First-principles data

In2O3 (Ia-3) with Se on 1.04% of the O sites (4.8×10²⁰ cm⁻³), periodic array of neutral dopants, at the undoped r2SCAN lattice, no spin-orbit coupling / LAK on r²SCAN geometries (remark: not checked against measurements) / computed mean position of the lowest impurity band within the gap above E_VBM: 0.30 eV / computed lowest in-gap impurity band, lower edge relative to the valence band maximum: 0.18 eV / computed lowest gap impurity band, upper edge above the VBM: 0.43 eV / fractional occupation of the lowest impurity band within the gap: 100 % / fraction on Se of the lowest impurity band in the gap: 24 % / weight on Se neighbor sites of the lowest-lying impurity band in the gap: 8 %